Calculated properties

Calculations on a free film of brookite (Pbca) TiO2 (bare, from bulk and surface energies alone) with LDA on r²SCAN+rVV10 geometries (remark: the same calculation in r2SCAN+rVV10 missed its lab check; probably wrong, as the bulk phases come out in the wrong order; rough under about 2 nm) yield a thickness above which it is more stable than the rutile (P42/mnm) phase (at that phase's density) of 1.9 nm.